Computed values

Calculations on a C atom (in CH3; bonded to 3 H, and to Al of the surface) of the adsorbed product of the step AlMe3 → AlMe2* + Me* on uncovered (111) face of aluminum (areal coverage of 0.91 per square nanometer) with PBEsol ΔSCF on r²SCAN+rVV10 geometries (remark: its lab check passed, but had no case like this; the product may have lower forms) yield a core-level C 1s binding energy (from the Fermi level, calibrated to one measured line) of 283.22 eV.
Calculations on N2H4 adsorbed on bare Ta(110) (coverage 0.81 per nm², intact) with r²SCAN+rVV10 yield a deformation energy of the surface of 0.20 eV, a deformation energy of the adsorbate of 0.23 eV, an interaction energy of the deformed adsorbate and surface of -2.32 eV, a nonlocal dispersion term of the adsorption energy of -0.27 eV, a zero-point energy change on adsorption of 0.07 eV and a highest harmonic wavenumber of the adsorbate of 3453 cm-1.
Calculations on atomic H adsorbed on Ir(211) precovered with 2.2 (MeCp) per nm² (1.82 nm² cell) with rev-vdW-DF2 yield a shortest bond from adsorbate H to surface Ir of 1.61 Å.
With RPBE//rev-vdW-DF2, we obtain for the reaction NiCp(NO)* → Ni(NO)* + (Cp)* on Ni/Si-terminated NiSi(111) precovered with 2.6 Si per nm² (slab area 1.16 × 10⁻¹⁴ cm² per cell) (remark: an adsorbed state may be short-lived; the path may rise further; only an estimate, as no saddle converged) an activation barrier from the adsorbed reactant of 0.99 eV.
With r²SCAN+rVV10, we obtain for a pristine freestanding hexagonal SiO2 bilayer with one H2 molecule on it (translocation transition state) a widening of the opening (mean in-plane move of the nearest O atoms away from the guest) of 0.02 Å and a widening of the opening (mean in-plane move of the nearest Si atoms away from the guest) of 0.01 Å.
With HSE06 hybrid DFT, we obtain for H interstitial adjacent to the In-terminated InP(001)/Al2O3 interface (1.5 Å into the InP from interface 2, the lower cation-terminated (001) face of InP against Al2O3, bonded to 1 P at charge +1, bonded to 2 In at charge -1) (remark: one site in one model) a net spin moment (charge state -1) of 0.00 μB, a length of the H atom's shortest bond, to In (charge state -1) of 2.022 Å and an intrinsic atomic orbital (IAO) charge of the H atom (charge state -1) of -0.24 e.
Calculations on a C atom (in C5H7O2; bonded to O and 2 C; one of 2 alike) of reacted acetylacetone (enol) (split into C5H7O2 (on Sn) and H (on O)) on bare rutile SnO2(110) (coverage 0.78 per nm²) with r²SCAN ΔSCF on r²SCAN+rVV10 geometries (remark: not checked against measurements; other products may be lower) yield an initial-state part of the C 1s shift (relative to C bonded to O and 2 C in gaseous Hacac, C-O 1.25 Å, C-C 1.43 to 1.50 Å) of 1.59 eV.
Calculations on an O atom (bonded to 2 Ga and 1 Zn; 3.93 Å from the defect) at interstitial H (charge +1; as a hydroxyl; nearest metals Ga at 2.3 Å, Ga at 2.6 Å, In at 2.7 Å, Zn at 3.0 Å and Ga at 3.2 Å) in amorphous In-Ga-Zn oxide (In:Ga:Zn = 1:4:1) with HSE06 on r²SCAN geometries (remark: such values missed their lab check; a learned potential made the glass) yield a quadrupole coupling C_Q of ¹⁷O of 5.22 MHz.
With r²SCAN+rVV10, we obtain for initially unpassivated GaN(10-10) with hydrogen adsorbed to an areal density of 8.1 atoms/nm² (periodic surface cell, 0.99 nm² in area) a mean Bader charge before the modification (surface N bonded to 1 H of the added atoms) of -1.59 e, a mean Bader charge after the modification (surface N bonded to 1 H of the added atoms) of -1.49 e, a mean length of the intact back bonds to Ga before the modification (surface N bonded to 1 H of the added atoms) of 1.858 Å and a mean length of the intact back bonds to Ga after the modification (surface N bonded to 1 H of the added atoms) of 1.951 Å.
With rev-vdW-DF2, we obtain for H2* → 2 H* on EtCp-precovered Mo(110) (2.3 EtCp/nm²) (slab area 1.75 × 10⁻¹⁴ cm² per cell) (remark: this method missed its lab check on clean surfaces' barriers; the saddle has no imaginary mode on a rigid slab; the saddle is mainly another motion than the bond's breaking) a reverse activation barrier from the separately adsorbed products of 1.26 eV and an energy of the transition state relative to the gas-phase reactant of -0.16 eV.
Calculations on a near-interface V_S–F defect in an a-HfO2/ML WS2 stack (1.5 Å from interface 1 in monolayer WS2) with HISS (remark: one site in one model; not checked against measurements) yield a binding energy (positive if bound) relative to a free F atom (charge 0 before and after) of 4.04 eV, a binding energy (positive if bound) relative to a free F atom (charge -1 before and after) of 3.58 eV, a binding energy (positive if bound) relative to a free F atom (Fermi level at the VBM of monolayer WS2) of 5.18 eV and a binding energy (positive if bound) relative to a free F atom (Fermi level at mid-gap of monolayer WS2) of 4.11 eV.
Calculations on an O atom (bonded to 3 Ga; 3.26 Å from the defect) at an O vacancy (charge 0; the missing O was bonded to 3 Ga; nearest metals Ga at 1.4 Å, Ga at 1.9 Å, Ga at 2.3 Å, In at 3.4 Å and Ga at 3.7 Å) in amorphous In-Ga oxide (In:Ga = 1:1) with HSE06 on r²SCAN geometries (remark: such values missed their lab check; a learned potential made the glass) yield a quadrupole coupling C_Q of ¹⁷O of 4.23 MHz.